DFT results

Ni1 S6 Sr4 (space group R-3c, rhombohedral) by r2SCAN meta-GGA → volume 23.8 Å³/atom
Ge1 Hf1 Mn1 Rh1 (space group F-43m, cubic) by r2SCAN meta-GGA → volume 14.4 Å³/atom
LaYTaNbO8 (space group C2) by HSE06 hybrid DFT → volume 13.0 Å³/atom
Mn16SiGe (space group C2/m) by HSE06 hybrid DFT → volume 10.5 Å³/atom
Re5 Ta2 (space group C2/m, monoclinic) by PET-OMAD-S (machine-learned potential) → volume 15.4 Å³/atom
Ag2 Au1 Se4 Si1 (space group I-42m, tetragonal) by r2SCAN meta-GGA → volume 24.9 Å³/atom
Ba1 Ga4 Sr1 Te8 (space group C222, orthorhombic) by r2SCAN meta-GGA → volume 35.0 Å³/atom
Cr8 Ni1 (space group C2/m, monoclinic) by DFT (PBEsol) → volume 11.1 Å³/atom
Al1 C1 Fe1 La2 (space group P4/mmm, tetragonal) by MACE-MPA-0 (machine-learned potential) → volume 21.2 Å³/atom
C6 Mo1 N2 Ti6 V1 (space group Pm, monoclinic) by PET-OMAD-S (machine-learned potential) → volume 9.6 Å³/atom
Co1 Nb1 (space group Pmma, orthorhombic) by r2SCAN meta-GGA → volume 13.9 Å³/atom
Ge3 La1 Pt1 (space group Fmm2, orthorhombic) by r2SCAN meta-GGA → volume 20.3 Å³/atom